| Crystal | Symmetry | Case | Theory | Result |
|---|---|---|---|---|
| Pt4Ni3 | R3 | spins ferromagnetic | hybrid DFT (HSE06) | DOS within ~0.4 eV of E_F 0.416 states/eV per atom; spin polarization P close to the Fermi level -31.54 %; largest atomic spin magnetic moment 1.321 Bohr magnetons |
| Sr2HfPt4Ga3 | P-4m2 | - | PBEsol+SOC | DOS within ~0.2 eV of E_F 0.510 states/eV per atom |
| C10H10O4S2 | P-1 | under 6 GPa | r2SCAN+D3(BJ) | electron band mass 1.26 m₀ |
| CsKNa2Te2 | P4mm | - | DFT-PBEsol | volume 36.9 Å³ per atom |